DFT results

Cu2 P4 Sr3 (space group C2/m, no. 12) by r2SCAN meta-GGA => average volume of strontium atoms by Bader partitioning 18.7 Å³, average volume of copper atoms by Bader partitioning 16.5 Å³, average volume of phosphorus atoms by Bader partitioning 26.3 Å³
Al1 Cu1 Zr6 (space group I4/mmm, no. 139) by r2SCAN meta-GGA => average volume of zirconium atoms by Bader partitioning 21.0 Å³, average volume of copper atoms by Bader partitioning 19.9 Å³, average volume of aluminum atoms by Bader partitioning 22.6 Å³
CaSnB2S6 (space group R-3) by r2SCAN meta-GGA => average volume of calcium atoms by Bader partitioning 13.9 Å³, average volume of tin atoms by Bader partitioning 15.1 Å³, average volume of boron atoms by Bader partitioning 4.3 Å³, average volume of sulfur atoms by Bader partitioning 29.0 Å³
F6 Mg1 Pb1 Rb2 (space group Fm-3m, no. 225) by r2SCAN meta-GGA => average volume of rubidium atoms by Bader partitioning 25.4 Å³, average volume of lead atoms by Bader partitioning 20.2 Å³, average volume of magnesium atoms by Bader partitioning 4.5 Å³, average volume of fluorine atoms by Bader partitioning 15.8 Å³
CrSO4·5H2O (space group P-1, no. 2) by r2SCAN+U+rVV10 => average volume of chromium atoms by Bader partitioning 10.7 Å³, average volume of hydrogen atoms by Bader partitioning 1.7 Å³, average volume of sulfur atoms by Bader partitioning 3.6 Å³, average volume of oxygen atoms by Bader partitioning 16.6 Å³
Au1 C1 Nb3 (space group Cmcm, no. 63) by r2SCAN meta-GGA => average volume of niobium atoms by Bader partitioning 14.4 Å³, average volume of gold atoms by Bader partitioning 23.4 Å³, average volume of carbon atoms by Bader partitioning 11.4 Å³
B2 Fe1 Ni3 (space group Fmm2, no. 42) by r2SCAN meta-GGA => average volume of iron atoms by Bader partitioning 9.1 Å³, average volume of nickel atoms by Bader partitioning 9.7 Å³, average volume of boron atoms by Bader partitioning 7.2 Å³
C11H9ClN2O4 (space group P-1, no. 2) by r2SCAN+rVV10 => average volume of carbon atoms by Bader partitioning 9.6 Å³, average volume of hydrogen atoms by Bader partitioning 6.0 Å³, average volume of oxygen atoms by Bader partitioning 15.4 Å³, average volume of nitrogen atoms by Bader partitioning 7.1 Å³, average volume of chlorine atoms by Bader partitioning 29.0 Å³
C18H12B2O4 (space group P21212, no. 18) by r2SCAN+rVV10 => average volume of carbon atoms by Bader partitioning 10.8 Å³, average volume of hydrogen atoms by Bader partitioning 6.7 Å³, average volume of boron atoms by Bader partitioning 2.2 Å³, average volume of oxygen atoms by Bader partitioning 16.3 Å³
Ga2 Sc8 Zn1 (space group C2/m, no. 12) by r2SCAN meta-GGA => average volume of scandium atoms by Bader partitioning 15.8 Å³, average volume of zinc atoms by Bader partitioning 37.5 Å³, average volume of gallium atoms by Bader partitioning 35.9 Å³
Au2 Cu3 Si1 (space group Cm, no. 8) by r2SCAN meta-GGA => average volume of copper atoms by Bader partitioning 11.5 Å³, average volume of gold atoms by Bader partitioning 18.8 Å³, average volume of silicon atoms by Bader partitioning 12.2 Å³
Fe4Rh5Pd2 (space group C2/m) by r2SCAN meta-GGA => average volume of iron atoms by Bader partitioning 10.2 Å³, average volume of rhodium atoms by Bader partitioning 15.9 Å³, average volume of palladium atoms by Bader partitioning 15.7 Å³
AgInAs2Se6 (space group P-31c) by r2SCAN+rVV10 => average volume of silver atoms by Bader partitioning 20.0 Å³, average volume of indium atoms by Bader partitioning 17.2 Å³, average volume of arsenic atoms by Bader partitioning 18.1 Å³, average volume of selenium atoms by Bader partitioning 30.3 Å³
C11H10N4O (space group Aea2, no. 41) by r2SCAN+rVV10 => average volume of carbon atoms by Bader partitioning 9.3 Å³, average volume of hydrogen atoms by Bader partitioning 5.2 Å³, average volume of oxygen atoms by Bader partitioning 15.9 Å³, average volume of nitrogen atoms by Bader partitioning 14.7 Å³
Ag1 As3 Cu4 Sr2 (space group P-4m2, no. 115) by r2SCAN meta-GGA => average volume of strontium atoms by Bader partitioning 18.0 Å³, average volume of copper atoms by Bader partitioning 14.8 Å³, average volume of silver atoms by Bader partitioning 20.1 Å³, average volume of arsenic atoms by Bader partitioning 24.0 Å³
Sc4Ni7Ge6 (space group Im-3m) by r2SCAN meta-GGA => average volume of scandium atoms by Bader partitioning 10.4 Å³, average volume of nickel atoms by Bader partitioning 13.8 Å³, average volume of germanium atoms by Bader partitioning 17.6 Å³
Ir3Te4Se2 (space group C2/m) by r2SCAN meta-GGA => average volume of iridium atoms by Bader partitioning 19.7 Å³, average volume of tellurium atoms by Bader partitioning 25.6 Å³, average volume of selenium atoms by Bader partitioning 21.7 Å³
Y2AcS4 (space group Cmcm) by r2SCAN meta-GGA => average volume of yttrium atoms by Bader partitioning 14.9 Å³, average volume of actinium atoms by Bader partitioning 24.6 Å³, average volume of sulfur atoms by Bader partitioning 29.8 Å³
Rb2GeBr6 (space group Fm-3m) by r2SCAN+rVV10 => average volume of rubidium atoms by Bader partitioning 27.9 Å³, average volume of germanium atoms by Bader partitioning 11.1 Å³, average volume of bromine atoms by Bader partitioning 35.5 Å³
Ac1 Br1 Pt1 (space group P-3m1, no. 164) by r2SCAN+rVV10 => average volume of platinum atoms by Bader partitioning 26.7 Å³, average volume of actinium atoms by Bader partitioning 25.3 Å³, average volume of bromine atoms by Bader partitioning 41.9 Å³
Ag1 Ni1 Ti4 (space group P4/mmm, no. 123) by r2SCAN meta-GGA => average volume of titanium atoms by Bader partitioning 13.8 Å³, average volume of nickel atoms by Bader partitioning 17.7 Å³, average volume of silver atoms by Bader partitioning 22.0 Å³
C30H28Cu2N6O12 (space group P-1) by r2SCAN+rVV10 => average volume of nitrogen atoms by Bader partitioning 12.7 Å³, average volume of hydrogen atoms by Bader partitioning 4.6 Å³, average volume of copper atoms by Bader partitioning 10.2 Å³, average volume of carbon atoms by Bader partitioning 8.8 Å³, average volume of oxygen atoms by Bader partitioning 16.4 Å³
Fe4 In1 Y1 (space group F-43m, no. 216) by r2SCAN meta-GGA => average volume of yttrium atoms by Bader partitioning 14.4 Å³, average volume of iron atoms by Bader partitioning 15.1 Å³, average volume of indium atoms by Bader partitioning 20.6 Å³
Ca2 In3 Y1 (space group P4/mmm, no. 123) by r2SCAN meta-GGA => average volume of calcium atoms by Bader partitioning 15.5 Å³, average volume of yttrium atoms by Bader partitioning 18.8 Å³, average volume of indium atoms by Bader partitioning 38.7 Å³